Calculated properties

* oxidative addition of CH3CH2I to Ir(C2H4)(acac) in the gas phase, giving Ir(C2H4)(C2H5)(acac)I, acac: acetylacetonate: ωB97X-D3(BJ) Hirshfeld partial charge on the Ir atom of the first reactant 0.18 e, C–I bond length (reacting bond, second reactant) 2.13 Å, second-reactant Mayer bond order for the C–I bond that undergoes reaction 1.03, Hirshfeld charge q(C) at the reaction centre of the second reactant -0.08 e